compound	space group	system	functional	result	expt.
SrIrO3	Cmcm	(131) slab	r²SCAN	surface energy per unit area 1.39 J/m²	-
SbO2	R32	-	r²SCAN+rVV10	formation energy -1.36 eV/atom	Sb2O4 (cervantite, Pna21): formation enthalpy = -907.5 kJ/mol (298.15 K)
RbBa2SiO4F	I4/mcm	-	r²SCAN	ε_inf 3.02; lowest zone-center optical phonon frequency 35 1/cm; highest optical phonon frequency for q → 0 including the nonanalytic term 955 1/cm	-
CuMg2ScTe4	I-42m	element: Cu	r²SCAN+rVV10, harmonic	square root of the one-axis MSD of copper atoms at 298 K from vdW-corrected r²SCAN 0.159 Å	-
WMoO6	P-1	-	r²SCAN+U	bulk modulus 38 GPa	-
M-GdNbO4	-	(010) slab	r²SCAN	surface energy per unit area 0.79 J/m²	-
NiW2S4F2	P-3m1	-	r²SCAN	computed band-gap energy 1.00 eV	-
kesterite-type Cu2ZnSiSe4	-	temperature: 300, mass of: Si, mass: 72.6	Boltzmann equation in r²SCAN, with Si's mass set to 72.6	average lattice thermal conductivity at 300 K (BTE, r2SCAN) with the atomic mass of one element changed 5.41 W/m-K; largest eigenvalue of κ_lat (r2SCAN, phonon BTE, T = 300 K, one element's mass altered) 5.57 W/m-K; lattice thermal conductivity along the least conductive direction at 300 K (BTE, r2SCAN, one element's atomic mass modified) 5.33 W/m-K; ratio of maximum to minimum directional lattice thermal conductivity at 300 K from the Boltzmann transport equation with r2SCAN and an altered atomic mass for one element 1.05; isotopically pure average lattice thermal conductivity at 300 K (r2SCAN, BTE, one element's mass changed) 5.45 W/m-K; average frequency-normalised phonon broadening at 300 K from Boltzmann transport in r2SCAN with a modified mass for one element 2.33 %	-